Simulation summary

compound  space group  case  method  remark  result
ordered Mg0.125Zn0.875O  R3m, no. 160  Co on the Zn site (site 4 of 7), substitution level 1/21  HISS  doubtful  calculated largest E_g near the Fermi energy 3.195 eV
ordered NiSe1.5S0.5  -  neutral Ni on the Se site (site 3 of 3) in a sheet, 36-site supercell  DFT-r2SCAN  -  work function φ 5.33 eV
NbW2MoS8  P1, no. 1  Bi on the W site (site 1 of 2), substitution level 1/6  HSE06+D3(BJ)  doubtful: it includes the strain energy of another functional's geometry  substitution energy E_sub 5.19 eV
Nb5CrCN5  Pm  Sb substituting for Nb (site 5 of 5), 1 in 10  DFT-HSE06  not the ground state  density of electronic states g(E) within roughly 0.4 eV on either side of the Fermi level 0.229 states/eV per atom; spin polarisation near the Fermi level 2.89 %; total spin magnetic moment of the cell 6.318 Bohr magnetons; highest spin moment of any atom 3.038 Bohr magnetons
ScPt2In(110)  P4/mmm, no. 123  film thickness 7.3 Å  DFT-PBEsol  -  work function φ 4.34 eV
Cu3TaS3Te  R3m, no. 160  Co on the Cu site, substitution level 1/12  r²SCAN+rVV10  -  total spin magnetic moment of the cell 2 Bohr magnetons; highest spin moment of any atom 1.826 Bohr magnetons
Nb2Rh3Ni3  Pmmm, no. 47  neutral O interstitial, 32-site supercell  AM05  -  density of electronic states g(E) within roughly 0.4 eV on either side of the Fermi level 0.654 states/eV per atom
CdSnAsSb  I212121  neutral Cd-on-Sb antisite, 32-atom cell  DFT-r2SCAN  -  average nearest-neighbor outward relaxation at the defect site 0.056 Å; maximum change in position of a host atom 0.243 Å
Co5Ni4  I4/mmm, no. 139  Pd on the Co site (next to 8 Co and 4 Ni), substitution level 1/15  DFT-r2SCAN  -  density of electronic states g(E) within roughly 0.4 eV on either side of the Fermi level 0.930 states/eV per atom; spin polarisation near the Fermi level -71.25 %; total spin magnetic moment of the cell 34.6 Bohr magnetons; highest spin moment of any atom 1.984 Bohr magnetons
2H delafossite silver aluminum oxide  -  S on the O site, 25% S-doped  DFT-r2SCAN  -  lattice parameter along the a axis 3.009 Å; cell parameter along the c axis 13.01 Å; average bond length at the dopant site (4 nearest neighbors) 2.308 Å; relative change in mean atomic volume 15.92 %
LaRuIrP2  P4/nmm, no. 129  neutral vacancy on the Ru sublattice, 30-site supercell  DFT-r2SCAN  -  average nearest-neighbor outward relaxation at the defect site 0.088 Å; maximum change in position of a host atom 0.101 Å
LaCu4Ga  F-43m  -  DFT-r2SCAN  -  calculated highest occupied to lowest unoccupied eigenvalue gap 0.129 eV
Li2O  Fm-3m  (311) surface, 9.7 Å film  DFT-HSE06  -  surface energy 1.59 J/m^2
Y2CN2O2(11-20)  P-3m1, no. 164  film thickness 5.5 Å  HSE12  -  calculated bandgap 4.05 eV
ordered AlP0.4Sb0.6  Imm2, no. 44  -  SCAN+rVV10  doubtful: it includes the strain energy of another functional's geometry  ΔH_f -0.36 eV per atom
V2Mn3CoSi2  R3m, no. 160  Ga on the Co site, substitution level 1/4  DFT-r2SCAN  -  lattice parameter along the a axis 3.976 Å; cell parameter along the c axis 19.46 Å; average bond length at the dopant site (8 nearest neighbors) 2.492 Å; relative change in mean atomic volume 1.351 %